Calculated properties

Q: What does DFT (r2SCAN) give for Ba2Y2Sn2O (I4/mmm)?
A: The volume is 30.5 Å³/atom.

Q: What does vdW-DF2 give for BaCa3O4 (Cmmm)?
A: The volume is 16.8 Å³/atom.